crystal & space group & case & theory & ¹⁴N principal hyperfine coupling constant (smallest in magnitude) [MHz] & nitrogen-14 hyperfine interaction tensor eigenvalue with the middle absolute value [MHz] & A(¹⁴N) principal value (largest in magnitude) [MHz] & core polarisation term of the ¹⁴N isotropic HFCC [MHz] \\
\hline
wurtzite GaN & P63mc & As on N's site next to Mg on Ga's site, charge 0, spin 1/2, about C3v symmetry, nucleus: N with 3 Ga at 1.91 to 1.93 Å and 1 Mg at 2.00 Å, 3.24 Å from the atom with the most spin, mean of 3 alike & HSE & 4.18 & 4.21 & 14.3 & -3.31 \\